First-principles data

r2SCAN+rVV10 predicts that Sn2Cd2SeTe3 (space group #160) has a formation energy of -0.4 eV per atom.
DFT-HSE06 predicts that CdZn2S3 (space group #186) has a formation energy of -0.8 eV per atom.
DFT-PBEsol gives MgPbSn4S6 (space group #10) a formation energy of -0.6 eV per atom.
DFT-HSE06 gives BaCoS2O8 (space group C2/m) a formation energy of -1.9 eV per atom.
PET-MAD-S 1.6 (machine-learned potential) predicts that Hf4PdPt3Ge4 (space group #215) has a formation energy of -1.0 eV per atom.
WC predicts that InGa2AsSb2 (space group #119) (remark: doubtful: it includes the strain energy of another functional's geometry) has a formation energy of -0.1 eV per atom.
DFT (LDA) gives Cs2TlInBr4 (space group #10) (remark: doubtful: it includes the strain energy of another functional's geometry) a formation energy of -1.4 eV per atom.
revTPSS predicts that MoRh2Zn (space group I4/mmm) has a formation energy of -0.2 eV per atom.
DFT-r2SCAN predicts that Hg3S2Se (space group P63mc) has a formation energy of -0.2 eV per atom.
MACE-MPA-0 (machine-learned potential) gives V10AgAu (space group #12) a formation energy of 0.1 eV per atom.
SevenNet-l3i5+D3(BJ) (machine-learned potential) gives Al4P3As (space group #156) a formation energy of -0.5 eV per atom.
DFT-r2SCAN gives Sc3AlO (space group Cmmm) a formation energy of -1.5 eV per atom.